Ti8Mo2Mn (No. 12) | r²SCAN | field gradient Vzz (Mo) 2.37 ×10²¹ V/m² | field gradient's asymmetry (Mo) 0.21 | quadrupole coupling size (Mo) 1.26 MHz | highest NQR line (Mo) 0.376 MHz | field gradient Vzz (Mn) 0.46 ×10²¹ V/m² | field gradient's asymmetry (Mn) 0.64
Sr2AgGa3Ge4 (No. 115) | r²SCAN | field gradient Vzz (Sr) -1.03 ×10²¹ V/m² | field gradient's asymmetry (Sr) 0.13 | quadrupole coupling size (Sr) 7.58 MHz | highest NQR line (Sr) 1.26 MHz | field gradient Vzz (Ag) -2.88 ×10²¹ V/m² | field gradient's asymmetry (Ag) 0.00
Nb2GaSb3 (P-4m2) | r²SCAN | field gradient Vzz (Nb) -7.59 ×10²¹ V/m² | field gradient's asymmetry (Nb) 0.59 | quadrupole coupling size (Nb) 58.7 MHz | highest NQR line (Nb) 9.50 MHz | field gradient Vzz (Ga) -9.60 ×10²¹ V/m² | field gradient's asymmetry (Ga) 0.00
Rb3As2Br9 (No. 164) | r2SCAN+rVV10 | field gradient Vzz (As) -2.82 ×10²¹ V/m² | field gradient's asymmetry (As) 0.00 | quadrupole coupling size (As) 21.2 MHz | highest NQR line (As) 10.6 MHz
CuIn2Se3I (No. 8) | r2SCAN+rVV10 | field gradient Vzz (Cu) 2.30 ×10²¹ V/m² | field gradient's asymmetry (Cu) 0.43 | quadrupole coupling size (Cu) 12.2 MHz | highest NQR line (Cu) 6.31 MHz | field gradient Vzz (I) 51.4 ×10²¹ V/m² | field gradient's asymmetry (I) 0.67
Y3RhIn5 (No. 189) | r²SCAN | field gradient Vzz (Y) 2.71 ×10²¹ V/m² | field gradient's asymmetry (Y) 0.65 | field gradient Vzz (Rh) 0.47 ×10²¹ V/m² | field gradient's asymmetry (Rh) 0.00
Zr3Ti3CoAs2 (P-62m) | r²SCAN | field gradient Vzz (As) -3.02 ×10²¹ V/m² | field gradient's asymmetry (As) 0.00 | quadrupole coupling size (As) 22.7 MHz | highest NQR line (As) 11.4 MHz
Ba4SnSb4 (No. 137) | r2SCAN+rVV10 | field gradient Vzz (Ba) -3.90 ×10²¹ V/m² | field gradient's asymmetry (Ba) 0.37 | quadrupole coupling size (Ba) 22.2 MHz | highest NQR line (Ba) 11.4 MHz | field gradient Vzz (Sn) 0.099 ×10²¹ V/m² | field gradient's asymmetry (Sn) 0.00
La3NiAl4 (No. 59) | r²SCAN | field gradient Vzz (Ni) 11.9 ×10²¹ V/m² | field gradient's asymmetry (Ni) 0.01 | quadrupole coupling size (Ni) 46.7 MHz | highest NQR line (Ni) 23.4 MHz
La2Cu3Ga4Ge (No. 115) | r²SCAN | field gradient Vzz (La) -6.53 ×10²¹ V/m² | field gradient's asymmetry (La) 0.86 | quadrupole coupling size (La) 32.5 MHz | highest NQR line (La) 6.41 MHz | field gradient Vzz (Ge) -8.03 ×10²¹ V/m² | field gradient's asymmetry (Ge) 0.00
AgNi(SO4)2 (No. 12) | r2SCAN+U | field gradient Vzz (Ag) 12.7 ×10²¹ V/m² | field gradient's asymmetry (Ag) 0.42 | field gradient Vzz (Ni) -1.89 ×10²¹ V/m² | field gradient's asymmetry (Ni) 0.57 | quadrupole coupling size (Ni) 7.42 MHz | highest NQR line (Ni) 3.90 MHz
C24H24N2O8 (No. 2) | r2SCAN+rVV10 | field gradient Vzz (N) 2.62 ×10²¹ V/m² | field gradient's asymmetry (N) 0.35 | quadrupole coupling size (N) 1.30 MHz | highest NQR line (N) 1.09 MHz